DFT results

| crystal | system | method | remark | result |
|---|---|---|---|---|
| tungsten at the coincidence interface joining Ru(0001) to β-Si3N4(0001) | 1.58 nm² of interface per solute atom, surface cell ratio 25:3, relative rotation 30°, residual Si3N4 strain 2.6% / 2.6% | PBEsol | the same calculation in r2SCAN missed its lab check; an idealized interface, with no sites tried inside the Si3N4 | ΔW_sep per solute atom (Rice-Wang), solute on the Ru fracture surface, negative for embrittlement 0.10 eV |
| nitrogen interstitial at the Σ5 (310)[001] symmetric tilt GB in IrAl (CsCl structure type) | one solute per 0.85 nm² of boundary area | PBEsol | not checked against measurements | Rice-Wang change in work of separation per solute atom, solute left in its as-cleaved position (negative if embrittling) 0.19 eV |
| F at the Ru/TiN coincidence phase boundary, (0001) plane of Ru against the Ti-terminated (111) plane of TiN | 1.01 nm² of interface per solute atom, surface cell ratio 16:13, relative rotation 13.9°, residual TiN strain 0.3% / 0.3% | RPBE | the same calculation in r2SCAN missed its lab check; an idealized interface, with no sites tried inside the TiN; the conductor would break within itself first | ΔW_sep per solute atom (Rice-Wang), solute on the Ru fracture surface, negative for embrittlement -1.74 eV |
| H in an interstitial site at the coincidence boundary between MoSi2(110) (tetragonal) and SiC(111) (3C polytype, Si-terminated) | 0.71 nm² of interface per solute atom, surface cell ratio 4:9, relative rotation 0.1°, residual SiC strain -2% / -2.3% | RPBE | the same calculation in r2SCAN missed its lab check; an idealized interface, with no sites tried inside the SiC; includes a transfer of charge that parted faces wouldn't have | Rice-Wang change in work of separation per solute atom, solute on the SiC fracture surface (negative if embrittling) -1.54 eV |